DFT results

[r2SCAN+rVV10] wurtzite Al0.75Sc0.25N with In on 2.08% of the cation sites, stress-free, one quasi-random Al35Sc12InN48 cell: mean in-plane Born effective charge of N (plane normal to c) = -2.70 e, average Born effective charge of N along the c axis = -2.86 e
[r2SCAN+rVV10] zinc- and silicon-codoped wurtzite AlN, with 8.33% and 8.33% of cation sites occupied, respectively, (0001) film at -1% biaxial strain, one quasi-random Al40Zn4Si4N48 cell: mean in-plane Born effective charge of N (plane normal to c) = -2.53 e, average Born effective charge of N along the c axis = -2.68 e
[r2SCAN+rVV10] wurtzite Al0.75Sc0.25N:Hf with 6.25% cation-site substitution and 2.08% of cation sites vacant for charge compensation, (0001) film at +1% biaxial strain, one quasi-random Al32Sc12Hf3N48 cell: mean in-plane Born effective charge of N (plane normal to c) = -2.74 e, average Born effective charge of N along the c axis = -3.00 e
[r2SCAN+rVV10] Al0.67Sc0.33N (wurtzite), Y content 8.33% of cation sites, (0001) film at -2% biaxial strain, one quasi-random Al28Sc16Y4N48 cell: mean in-plane Born effective charge of N (plane normal to c) = -2.83 e, average Born effective charge of N along the c axis = -2.94 e
[r2SCAN+rVV10] zinc- and hafnium-codoped wurtzite AlN, with 16.7% and 16.7% of cation sites occupied, respectively, (0001) film at -2% biaxial strain, one quasi-random Al32Zn8Hf8N48 cell: mean in-plane Born effective charge of N (plane normal to c) = -2.66 e, average Born effective charge of N along the c axis = -2.81 e
[r2SCAN+rVV10] wurtzite Al0.75Sc0.25N with substitutional Be on 6.25% of cations, charge-compensated by N vacancies on 2.08% of the N sublattice, stress-free, one quasi-random Al33Sc12Be3N47 cell: mean in-plane Born effective charge of N (plane normal to c) = -2.68 e, average Born effective charge of N along the c axis = -2.83 e
[r2SCAN+rVV10] wurtzite AlN with Mg on 16.7% of the cation sites and V on 8.33% of the cation sites, stress-free, one quasi-random Al36Mg8V4N48 cell: mean in-plane Born effective charge of N (plane normal to c) = -2.54 e, average Born effective charge of N along the c axis = -2.71 e
[r2SCAN+rVV10] wurtzite Al0.67Sc0.33N with substitutional Be on 18.8% of cations, charge-compensated by N vacancies on 6.25% of the N sublattice, stress-free, one quasi-random Al23Sc16Be9N45 cell: mean in-plane Born effective charge of N (plane normal to c) = -2.73 e, average Born effective charge of N along the c axis = -2.92 e